{"formula": "fluorine incorporated in place of oxygen in a low-density amorphous InGaZnO4 network (mass density 5.24 g/cm³)", "case": "O site originally coordinated by Ga (1.82 Å), Zn (1.90 Å) and In (2.11 Å)", "xc": "DD-PBE0", "remark": "a learned potential made the glass; not checked against measurements; one site in one model", "E_CBM - E(+1/-1) [eV]": 0.21}